Computed values

## monoclinic zirconium oxide, Ge dopant on a Zr site adjacent to a N dopant on an O site, charge 0, spin 1/2, on the O site with 3 Zr at a mean 2.09 Å, about C1 symmetry, nucleus: Zr with 6 O at 2.03 to 2.27 Å and 1 N at 2.28 Å, 2.28 Å from the atom with the most spin
r2SCAN on HSE06 geometries results
remark: this charge is never the stable one; the isotropic part is numerically unsure by about 3 MHz; the isotropic part lacks core polarization; in a test radical the isotropic part was over 25% off the all-electron value
a_iso(⁹¹Zr): 15.0 MHz